Calculations on GeSi₄Sn₃ (Cm) with r2SCAN yield a volume of 25.5 A^3/atom.
With HSE06, we obtain for Pr₂O₃ (dipraseodymium trioxide) (P3̄m1) a magnetization M of 0.80 μB per atom.
Calculations on W3MoS8 (P-6m2) with CHGNet 0.3.0+D3(BJ) (machine-learned potential) (remark: without LO-TO splitting) yield a highest-frequency Γ mode without LO–TO splitting of 422 cm^-1.
Calculations on Fe₂GaMn (I4/mmm) (under biaxial strain of +2.25% in the (001) plane) with MACE-MPA-0 (machine-learned potential) yield a strain energy E_s of 3.280 meV per atom and an average in-plane normal stress (+ tensile, − compressive) of 2.146 GPa.